{"compound": "SiH(NMe2)3 adsorbed on GaN(0001), with NH2 on three in four of the top Ga atoms and NH3 on the rest", "system": "coverage 0.95 per nm², intact", "method": "ωB97M-V//r²SCAN+rVV10", "remark": "not checked against measurements; the slab has an unscreened polarization field", "adsorption energy E_ads (negative = exothermic) [eV]": -0.70}
{"compound": "reaction Mo(PhMe)2* → Mo(PhMe)* + PhMe* on Mo(110) precovered with 9.1 NH per nm²", "system": "A = 1.75 nm²", "method": "rev-vdW-DF2", "remark": "this method missed its lab check on clean surfaces' barriers; the layer has a lower arrangement that the search missed; the path may rise further; any barrier to entering the layer is left out; only an estimate, as no saddle converged", "apparent activation energy relative to the gas-phase reactant [eV]": -0.20}